- monoclinic ordered Mg0.125Zn0.875O (Pm), -1.5% uniaxial strain along [001], other dimensions held: PBE mean distance to the closest neighbouring atom 1.985 angstrom, shortest O–X distance (X in the first shell) 1.971 angstrom, first-shell O bond distance (max.) 2.002 angstrom
- tetragonal PbCdS2 (I4/mcm), on the lattice of PbZnS2: PBE mean distance to the closest neighbouring atom 2.697 angstrom, Cd-site bond length averaged over the 4 nearest neighbours 2.563 angstrom
- monoclinic LiTiS2 (C2/m), on the lattice of LiCrS2: PBEsol mean distance to the closest neighbouring atom 2.441 angstrom, Ti-site bond length averaged over the 6 nearest neighbours 2.439 angstrom
- monoclinic HfGe2SiO8 (C2/m), on the lattice of HfTi2SiO8: r2SCAN mean distance to the closest neighbouring atom 1.872 angstrom, Ge-site bond length averaged over the 6 nearest neighbours 1.942 angstrom
- hexagonal TiPdGe (P-62m), -3% biaxial strain in the (0001) plane, other dimensions held: PBEsol mean distance to the closest neighbouring atom 2.490 angstrom, shortest Ti–X distance (X in the first shell) 2.643 angstrom, first-shell Ti bond distance (max.) 2.954 angstrom
- Nb2Mo2S5Se3, sheet, +1% biaxial strain in its plane: PBE mean distance to the closest neighbouring atom 2.469 angstrom, thickness d from the bottommost to the topmost atom 3.447 angstrom, shortest Mo–X distance (X in the first shell) 2.419 angstrom, first-shell Mo bond distance (max.) 2.575 angstrom
- hexagonal PdNiAs (P-62m), +3.6% uniaxial strain along [11-20], other dimensions held: PBE mean distance to the closest neighbouring atom 2.462 angstrom, shortest Pd–X distance (X in the first shell) 2.555 angstrom, first-shell Pd bond distance (max.) 3.391 angstrom
- orthorhombic ordered W0.5Mo0.5O3 (Amm2): PBEsol (remark: doubtful) mean distance to the closest neighbouring atom 1.796 angstrom, shortest W–X distance (X in the first shell) 1.793 angstrom, first-shell W bond distance (max.) 2.101 angstrom
- V3SSe2Te3, 2D slab, on the lattice of Pt3SSe2Te3: rev-vdW-DF2 mean distance to the closest neighbouring atom 2.598 angstrom, thickness d from the bottommost to the topmost atom 14.10 angstrom, V-site bond length averaged over the 6 nearest neighbours 2.654 angstrom
- orthorhombic GaAl11 (Amm2), +3.38% shear strain between [010] and [001]: PBEsol mean distance to the closest neighbouring atom 2.783 angstrom, shortest Al–X distance (X in the first shell) 2.778 angstrom, first-shell Al bond distance (max.) 2.899 angstrom
- Mn5Co3N2 (Pmm2), +2.4% shear strain between [010] and [100]: LDA (remark: doubtful) mean distance to the closest neighbouring atom 1.959 angstrom, shortest N–X distance (X in the first shell) 1.810 angstrom, first-shell N bond distance (max.) 1.850 angstrom
- ordered W0.5Mo0.5Te2, 2D slab, -2.4% biaxial strain in its plane: PBE mean distance to the closest neighbouring atom 2.725 angstrom, thickness d from the bottommost to the topmost atom 3.696 angstrom, shortest Te–X distance (X in the first shell) 2.724 angstrom, first-shell Te bond distance (max.) 2.729 angstrom
- Pt6AgZn (P4/mmm), +1% uniaxial strain along [100], other dimensions held: PBEsol mean distance to the closest neighbouring atom 2.736 angstrom, shortest Pt–X distance (X in the first shell) 2.720 angstrom, first-shell Pt bond distance (max.) 2.818 angstrom
- monoclinic Ta5NbN6 (Cm), +3% uniaxial strain along [100], other dimensions held: PBEsol mean distance to the closest neighbouring atom 2.091 angstrom, shortest Nb–X distance (X in the first shell) 2.178 angstrom, first-shell Nb bond distance (max.) 2.199 angstrom
- hexagonal TiWCP (P-6m2), +1% uniaxial strain along [0001], other dimensions held: PBE mean distance to the closest neighbouring atom 2.258 angstrom, shortest C–X distance (X in the first shell) 2.165 angstrom, first-shell C bond distance (max.) 2.171 angstrom
- double perovskite Ca3WO6, +1.6% biaxial strain in the (001) plane, other dimensions held: PBE mean distance to the closest neighbouring atom 2.074 angstrom, shortest O–X distance (X in the first shell) 1.945 angstrom, first-shell O bond distance (max.) 1.965 angstrom
- tetragonal Si2GeC (P-4m2), +1.6% uniaxial strain along [110], other dimensions held: PBEsol mean distance to the closest neighbouring atom 2.075 angstrom, shortest Ge–X distance (X in the first shell) 2.332 angstrom, first-shell Ge bond distance (max.) 2.332 angstrom
- InScAl2N4 (P-42m), on the lattice of InGaAl2N4: PBEsol mean distance to the closest neighbouring atom 1.932 angstrom, Sc-site bond length averaged over the 4 nearest neighbours 2.037 angstrom
- tetragonal MoTaW2 (P4/mmm), on the lattice of TiTaW2: PBEsol mean distance to the closest neighbouring atom 2.753 angstrom, Mo-site bond length averaged over the 8 nearest neighbours 2.753 angstrom
- hexagonal Hg3B2Ge3C2 (P-6m2), on the lattice of Zn3B2Ge3C2: PBEsol mean distance to the closest neighbouring atom 2.057 angstrom, mean distance between the Hg site and its first-shell neighbors 2.252 angstrom
- monoclinic SnCd2SeTe2 (Cm), on the lattice of SnGe2SeTe2: PBE mean distance to the closest neighbouring atom 2.940 angstrom, Cd-site bond length averaged over the 6 nearest neighbours 3.028 angstrom
- trigonal HfZrSnSe6 (P3m1), +2% biaxial strain in the (0001) plane, other dimensions held: PBE+D3(BJ) mean distance to the closest neighbouring atom 2.711 angstrom, shortest Hf–X distance (X in the first shell) 2.694 angstrom, first-shell Hf bond distance (max.) 2.695 angstrom
- scrutinyite (PbO2), +2% biaxial strain in the (100) plane, other dimensions held: PBEsol mean distance to the closest neighbouring atom 2.173 angstrom, shortest Pb–X distance (X in the first shell) 2.173 angstrom, first-shell Pb bond distance (max.) 2.252 angstrom
- GaSe, 2D slab, +1.6% uniaxial strain along a shortest lattice vector, other dimensions held: PBEsol mean distance to the closest neighbouring atom 2.457 angstrom, thickness d from the bottommost to the topmost atom 4.782 angstrom, shortest Se–X distance (X in the first shell) 2.471 angstrom, first-shell Se bond distance (max.) 2.480 angstrom
- HfNbS4, sheet, +2% biaxial strain in its plane: PBEsol mean distance to the closest neighbouring atom 2.491 angstrom, thickness d from the bottommost to the topmost atom 2.954 angstrom, shortest Nb–X distance (X in the first shell) 2.480 angstrom, first-shell Nb bond distance (max.) 2.490 angstrom
- BiSbSeTe2, 2D slab, +2% biaxial strain in its plane: PBEsol mean distance to the closest neighbouring atom 3.011 angstrom, thickness d from the bottommost to the topmost atom 6.962 angstrom, shortest Bi–X distance (X in the first shell) 3.034 angstrom, first-shell Bi bond distance (max.) 3.074 angstrom
- orthorhombic Ru2Co2PdNi3 (Pmm2), on the lattice of Fe2Co2PdNi3: PBEsol mean distance to the closest neighbouring atom 2.478 angstrom, Ru-site bond length averaged over the 12 nearest neighbours 2.511 angstrom
- monoclinic BiSe2 (C2/m), on the lattice of BiS2: r2SCAN+D3(BJ) mean distance to the closest neighbouring atom 2.625 angstrom, mean distance between the Se site and its first-shell neighbors 2.700 angstrom
- orthorhombic Ag5InSnSb (Pmm2), +3% biaxial strain in the (001) plane, other dimensions held: PBEsol mean distance to the closest neighbouring atom 2.932 angstrom, shortest Sn–X distance (X in the first shell) 2.944 angstrom
- rhombohedral TiSiC2 (R3m), on the lattice of ZrSiC2: PBEsol mean distance to the closest neighbouring atom 2.013 angstrom, Ti-site bond length averaged over the 4 nearest neighbours 2.095 angstrom
- dhcp Al (P63/mmc), +3% biaxial strain in the (0001) plane, other dimensions held: PBE mean distance to the closest neighbouring atom 2.895 angstrom, shortest Al–X distance (X in the first shell) 2.895 angstrom, first-shell Al bond distance (max.) 2.939 angstrom
- VWS2Se2, 2D slab, on the lattice of NbWS2Se2: PBEsol mean distance to the closest neighbouring atom 2.405 angstrom, thickness d from the bottommost to the topmost atom 3.147 angstrom, V-site bond length averaged over the 6 nearest neighbours 2.438 angstrom